First-principles data

SiO2 on Si(001), model 3, Si dangling bond (backed by three Si, a centre of the Pb family) near the interface, 0.9 Å into the Si from interface 1, total charge 0, reaction: Si-F → bare Si + F in a nearby bond by r²SCAN + transition-state theory with a kT/h prefactor (remark: one path at one site in one model; more than one step, with one saddle converged; a lower spin state wasn't relaxed; not checked against measurements) → log10 of the forward rate per second (at 125 °C) -23.2, log10 of the forward rate per second (at 400 °C) -8.2, log10 of the reverse rate per second (at 125 °C) -1.4, log10 of the reverse rate per second (at 400 °C) 4.7